First-principles data

Crystal, Case, Theory, Remark, Result
amorphous indium gallium zinc oxide with an atomic ratio of In:Ga:Zn = 1:1:4, "O atom (bonded to 2 In and 1 Ga; 3.14 Å from the defect) at an O vacancy (charge +2; the missing O was bonded to 1 In, 1 Ga and 1 Zn; nearest metals Ga at 1.9 Å, In at 2.1 Å, Zn at 2.3 Å, Zn at 3.2 Å and Zn at 3.3 Å)", r2SCAN meta-GGA, such values missed their lab check; a learned potential made the glass; includes a lasting rearrangement of the glass, quadrupole coupling C_Q of ¹⁷O 5.08 MHz; field-gradient asymmetry η 0.28
amorphous Ga2O3, "O atom (bonded to 4 Ga; 2.87 Å from the defect) at an O vacancy holding one H (charge +1; as H on metal; the missing O was bonded to 3 Ga; nearest metals Ga at 1.7 Å, Ga at 1.9 Å, Ga at 2.5 Å, Ga at 3.1 Å and Ga at 3.5 Å)", r2SCAN meta-GGA, such values missed their lab check; a learned potential made the glass, quadrupole coupling C_Q of ¹⁷O -1.85 MHz; field-gradient asymmetry η 0.31
amorphous InGaZnO4 with a low mass density of 5.53 g cm⁻³, "O atom (bonded to 2 In and 1 Zn; 3.18 Å from the defect) at interstitial H (charge +1; as a hydroxyl; nearest metals In at 2.6 Å, Ga at 2.6 Å, In at 3.0 Å, Ga at 3.0 Å and Zn at 3.5 Å)", r2SCAN meta-GGA, such values missed their lab check; a learned potential made the glass; includes a lasting rearrangement of the glass, quadrupole coupling C_Q of ¹⁷O 5.61 MHz; field-gradient asymmetry η 0.31
amorphous Ga-Zn-O with Ga:Zn = 1:1, "O atom (bonded to 2 Ga and 2 Zn at 1.87 to 2.26 Å), defect-free, melt-quenched sample 2", r2SCAN meta-GGA, such values missed their lab check; a learned potential made the glass, quadrupole coupling C_Q of ¹⁷O -4.02 MHz; field-gradient asymmetry η 0.70
amorphous indium gallium zinc oxide with an atomic ratio of In:Ga:Zn = 1:3:2, "O atom (bonded to 2 Ga and 2 Zn; 3.04 Å from the defect) at an O vacancy holding one H (charge -1; as H on metal; the missing O was bonded to 1 In, 1 Ga and 2 Zn; nearest metals Ga at 1.5 Å, Zn at 1.9 Å, Zn at 2.6 Å, In at 2.7 Å and Ga at 3.6 Å)", HSE06 on r2SCAN geometries, "such values missed their lab check; a learned potential made the glass; it may ionize in a larger cell; metals trap two of the electrons, and in HSE06 such forms are almost never as stable as charge +1", quadrupole coupling C_Q of ¹⁷O -2.07 MHz
amorphous indium gallium zinc oxide with an atomic ratio of In:Ga:Zn = 10:1:1, "O atom (bonded to 3 In and 1 Ga; 3.54 Å from the defect) at an O vacancy holding two H (charge +2; as one H on metal and a hydroxyl; the missing O was bonded to 4 In; nearest metals In at 2.1 Å, In at 2.2 Å, In at 2.3 Å, In at 2.3 Å and In at 3.4 Å)", LAK on r2SCAN geometries, such values missed their lab check; a learned potential made the glass, quadrupole coupling C_Q of ¹⁷O 2.41 MHz
amorphous indium gallium zinc oxide with an atomic ratio of In:Ga:Zn = 2:3:1, "O atom (bonded to 3 Ga; 3.59 Å from the defect) at an O vacancy (charge 0; the missing O was bonded to 2 In and 1 Ga; nearest metals In at 2.2 Å, In at 2.3 Å, Ga at 2.9 Å, In at 3.0 Å and Zn at 3.4 Å)", LAK on r2SCAN geometries, such values missed their lab check; a learned potential made the glass; it may ionize in a larger cell, quadrupole coupling C_Q of ¹⁷O 5.12 MHz
amorphous In-Ga-O with In:Ga = 2:1, "O atom (bonded to 2 In and 1 Ga; 3.00 Å from the defect) at an O vacancy (charge +2; the missing O was bonded to 3 In and 1 Ga; nearest metals In at 2.1 Å, Ga at 2.1 Å, In at 2.4 Å, In at 2.7 Å and Ga at 3.1 Å)", LAK on r2SCAN geometries, such values missed their lab check; a learned potential made the glass, quadrupole coupling C_Q of ¹⁷O 4.27 MHz
amorphous indium gallium zinc oxide with an atomic ratio of In:Ga:Zn = 4:2:3, "O atom (bonded to 1 In, 2 Ga and 1 Zn; 3.01 Å from the defect) at an O vacancy holding one H (charge +1; as H on metal; the missing O was bonded to 2 In and 1 Ga; nearest metals Ga at 1.7 Å, In at 2.2 Å, In at 2.3 Å, Zn at 2.7 Å and Zn at 3.5 Å)", HSE06 on r2SCAN geometries, such values missed their lab check; a learned potential made the glass, quadrupole coupling C_Q of ¹⁷O 2.17 MHz
amorphous In-Ga-O with In:Ga = 3:1, "O atom (bonded to 1 In and 2 Ga at 1.84 to 2.22 Å), defect-free, melt-quenched sample 4", r2SCAN meta-GGA, such values missed their lab check; a learned potential made the glass, quadrupole coupling C_Q of ¹⁷O 5.42 MHz; field-gradient asymmetry η 0.68
amorphous indium gallium zinc oxide with an atomic ratio of In:Ga:Zn = 2:1:3, "O atom (bonded to 1 In and 3 Zn; 3.70 Å from the defect) at interstitial H (charge -1; as a hydroxyl; nearest metals Zn at 2.4 Å, Ga at 2.5 Å, In at 2.7 Å, In at 2.7 Å and In at 2.7 Å)", HSE06 on r2SCAN geometries, "such values missed their lab check; a learned potential made the glass; metals trap two of the electrons, and in HSE06 such forms are almost never as stable as charge +1; includes a lasting rearrangement of the glass", quadrupole coupling C_Q of ¹⁷O -3.07 MHz
amorphous indium gallium zinc oxide with an atomic ratio of In:Ga:Zn = 1:1:2, "O atom (bonded to 2 Ga and 1 Zn; 2.66 Å from the defect) at an O vacancy (charge +2; the missing O was bonded to 2 In and 1 Ga; nearest metals In at 2.2 Å, Ga at 2.5 Å, In at 2.5 Å, Zn at 3.4 Å and In at 3.9 Å)", r2SCAN meta-GGA, such values missed their lab check; a learned potential made the glass; includes a lasting rearrangement of the glass, quadrupole coupling C_Q of ¹⁷O 4.90 MHz; field-gradient asymmetry η 0.50
amorphous In-Ga-Zn oxide (In:Ga:Zn = 3:1:2), "O atom (bonded to 1 Ga and 2 Zn; 3.28 Å from the defect) at an O vacancy (charge +2; the missing O was bonded to 1 In and 2 Zn; nearest metals Zn at 2.2 Å, In at 2.6 Å, Zn at 2.9 Å, Zn at 3.2 Å and In at 3.2 Å)", r2SCAN meta-GGA, such values missed their lab check; a learned potential made the glass, quadrupole coupling C_Q of ¹⁷O -4.90 MHz; field-gradient asymmetry η 0.82
amorphous Ga-Zn-O with Ga:Zn = 2:1, "O atom (bonded to 2 Ga and 2 Zn at 1.86 to 2.49 Å), defect-free, melt-quenched sample 2", LAK on r2SCAN geometries, such values missed their lab check; a learned potential made the glass, quadrupole coupling C_Q of ¹⁷O 5.25 MHz
amorphous indium gallium zinc oxide with an atomic ratio of In:Ga:Zn = 2:1:2, "O atom (bonded to 1 In, 1 Ga and 2 Zn at 1.87 to 2.21 Å), defect-free, melt-quenched sample 2", HSE06 on r2SCAN geometries, such values missed their lab check; a learned potential made the glass, quadrupole coupling C_Q of ¹⁷O 2.80 MHz
amorphous In2O3, "O atom (neighbours In at 2.08 Å (which has 5 O), In at 2.09 Å (6 O), In at 2.21 Å (5 O); 3.62 Å from the defect) at an O vacancy holding one H (charge +1; as H on metal; the missing O was bonded to 3 In; nearest metals In at 2.1 Å, In at 2.3 Å, In at 3.1 Å, In at 3.7 Å and In at 3.9 Å)", LAK on r2SCAN geometries, such values missed their lab check; a learned potential made the glass; includes a lasting rearrangement of the glass, quadrupole coupling C_Q of ¹⁷O 4.33 MHz; field-gradient asymmetry η 0.37
amorphous indium gallium zinc oxide with an atomic ratio of In:Ga:Zn = 5:1:6, "O atom (bonded to 1 In, 1 Ga and 2 Zn; 3.20 Å from the defect) at an O vacancy holding two H (charge 0; as two H on metals; the missing O was bonded to 1 In and 3 Zn; nearest metals Zn at 1.9 Å, Zn at 1.9 Å, In at 2.1 Å, Zn at 2.2 Å and In at 3.6 Å)", r2SCAN meta-GGA, such values missed their lab check; a learned potential made the glass, quadrupole coupling C_Q of ¹⁷O -3.53 MHz; field-gradient asymmetry η 0.38
amorphous In-Ga-O with In:Ga = 1:5, "O atom (bonded to 4 Ga at 1.92 to 2.28 Å), defect-free, melt-quenched sample 2", r2SCAN with semicore states, "such values missed their lab check; a learned potential made the glass; the sign means little, as η is near 1", quadrupole coupling C_Q of ¹⁷O 1.64 MHz
amorphous In-Ga-O with In:Ga = 1:1, "O atom (bonded to 3 In and 1 Ga; 3.07 Å from the defect) at an O vacancy holding two H (charge +2; as one H on metal and a hydroxyl; the missing O was bonded to 1 In and 2 Ga; nearest metals Ga at 1.8 Å, Ga at 1.9 Å, In at 2.4 Å, Ga at 3.4 Å and In at 3.8 Å)", r2SCAN meta-GGA, "such values missed their lab check; a learned potential made the glass; the sign means little, as η is near 1", quadrupole coupling C_Q of ¹⁷O 2.27 MHz; field-gradient asymmetry η 0.96
amorphous indium gallium zinc oxide with an atomic ratio of In:Ga:Zn = 2:1:1, "O atom (bonded to 1 In, 1 Ga and 2 Zn; 3.24 Å from the defect) at an O vacancy (charge +2; the missing O was bonded to 1 In and 2 Ga; nearest metals In at 2.0 Å, Ga at 2.6 Å, Ga at 2.7 Å, Zn at 3.1 Å and Zn at 3.3 Å)", HSE06 on r2SCAN geometries, such values missed their lab check; a learned potential made the glass, quadrupole coupling C_Q of ¹⁷O 2.75 MHz
amorphous indium gallium zinc oxide with an atomic ratio of In:Ga:Zn = 1:4:1, "O atom (bonded to 2 Ga and 1 Zn; 3.18 Å from the defect) at an O vacancy (charge 0; the missing O was bonded to 3 Ga; nearest metals Ga at 1.6 Å, Ga at 1.7 Å, Ga at 2.4 Å, Ga at 2.8 Å and Ga at 3.2 Å)", r2SCAN meta-GGA, such values missed their lab check; a learned potential made the glass, quadrupole coupling C_Q of ¹⁷O 4.79 MHz; field-gradient asymmetry η 0.51
amorphous In-Zn-O with In:Zn = 1:1, "O atom (bonded to 1 In and 3 Zn; 3.25 Å from the defect) at an O vacancy holding one H (charge +1; as H on metal; the missing O was bonded to 1 In and 3 Zn; nearest metals Zn at 1.9 Å, Zn at 2.0 Å, Zn at 2.2 Å, In at 2.4 Å and Zn at 3.0 Å)", r2SCAN meta-GGA, such values missed their lab check; a learned potential made the glass, quadrupole coupling C_Q of ¹⁷O -2.25 MHz; field-gradient asymmetry η 0.84
amorphous In-Zn-O with In:Zn = 1:5, "O atom (bonded to 4 Zn; to 5 Zn without the defect; 2.62 Å from the defect) at an O vacancy holding one H (charge +1; as H on metal; the missing O was bonded to 4 Zn; nearest metals Zn at 2.0 Å, Zn at 2.1 Å, Zn at 2.2 Å, Zn at 2.6 Å and Zn at 3.6 Å)", HSE06 on r2SCAN geometries, such values missed their lab check; a learned potential made the glass; includes a lasting rearrangement of the glass, quadrupole coupling C_Q of ¹⁷O 3.29 MHz
amorphous indium gallium zinc oxide with an atomic ratio of In:Ga:Zn = 3:2:1, "O atom (bonded to 3 In and 1 Ga; 2.96 Å from the defect) at an O vacancy (charge +2; the missing O was bonded to 3 In and 1 Ga; nearest metals In at 2.1 Å, In at 2.5 Å, In at 2.5 Å, Ga at 2.8 Å and Ga at 3.7 Å)", r2SCAN meta-GGA, such values missed their lab check; a learned potential made the glass, quadrupole coupling C_Q of ¹⁷O 2.64 MHz; field-gradient asymmetry η 0.46